compound, space group, case, functional, result
Ta2Co3Rh3, Pmmm, -, DFT-r2SCAN, reflectivity for light of wavelength 450 nm 62 %; reflectivity for light of wavelength 550 nm 62 %; reflectivity for light of wavelength 633 nm 60 %; reflectivity for light of wavelength 650 nm 60 %
LaNi2SnSb, P4/nmm, 119Sn Mössbauer spectrum, DFT-r2SCAN, Sn isomer shift relative to CaSnO3 or SnO2 1.69 mm/s; nuclear quadrupole splitting of Sn 1.21 mm/s; EFG Vzz (Sn) -14.5 ×10²¹ V/m²; EFG asymmetry parameter η at the Sn site 0.00
tetragonal Ti5IrZn4, P4/mmm, -, DFT-r2SCAN, density of states at the Fermi level with spin-orbit coupling 0.58 per eV per atom; cohesion energy calculated with SO coupling 3.92 eV per atom
hexagonal GeS, P63mc, -, r2SCAN+rVV10, Pugh ratio (K/G) 1.64; longitudinal sound velocity vL 3.56 km/s; vt 2.06 km/s; vm 2.29 km/s; ΘD 238 K; minimum lattice thermal conductivity κ_min 0.52 W/m-K
monoclinic KNa2In3Cl6, C2/m, -, r2SCAN+SOC, magnitude of the valence-band spin splitting 0.00 meV; spin-splitting parameter α of the valence band 0.00 eV Å; conduction-band spin splitting 0.00 meV; spin-splitting coefficient αCB 0.00 eV Å
HfZr6Nb, Amm2, -, DFT-r2SCAN, elastic constant C11 148 GPa; elastic constant C12 100 GPa; elastic constant C13 66.9 GPa; elastic constant C22 119 GPa; elastic constant C23 86.4 GPa; elastic constant C33 149 GPa
C12H16BN6NaS3, P-1, -, r2SCAN+rVV10, Pugh ratio (K/G) 1.99; longitudinal sound velocity vL 3.79 km/s; vt 2.08 km/s; vm 2.32 km/s; ΘD 314 K; minimum lattice thermal conductivity κ_min 0.92 W/m-K
monoclinic RbRa4O5, C2/m, -, DFT-r2SCAN, enthalpy of formation -2.2 eV per atom
monoclinic Pt4Ge3Si, Pm, -, DFT-r2SCAN, interband imaginary permittivity ε″ at 3 eV 17; interband imaginary permittivity ε″ at 5 eV 11
rhombohedral YInSe2, R3m, -, r2SCAN+rVV10, elastic constant C11 70.0 GPa; elastic constant C12 25.0 GPa; elastic constant C13 25.7 GPa; elastic constant C33 80.1 GPa; elastic constant C44 17.4 GPa; elastic constant C14 -2.1 GPa
Sr2Cu4AuSb3, P-4m2, -, DFT-r2SCAN, bulk resistivity times mean free path along the axis where the product is largest 60.1 ×10⁻¹⁶ Ω m²
RbTlCeCl6, P-31c, -, r2SCAN+rVV10, Ce 4f orbital occupancy per atom 1.0; centre of gravity of the occupied Ce 4f states with respect to the top of the valence band -1.23 eV; Cl 3p orbital occupancy per atom 5.4; centre of gravity of the occupied Cl 3p states with respect to the top of the valence band -1.60 eV
monoclinic KAgScCl6, C2, -, r2SCAN+rVV10, V/N 28 A^3/atom
rhombohedral CoIr3, R-3m, -, DFT-r2SCAN, enthalpy of formation 0.0 eV per atom
monoclinic Tl3MnHf2Se6, C2/m, -, r2SCAN+rVV10, calculated Eg (with SOC) 0.00 eV
monoclinic Ba4GeI4, C2/m, -, DFT-HSE06, calculated bandgap 0.8 eV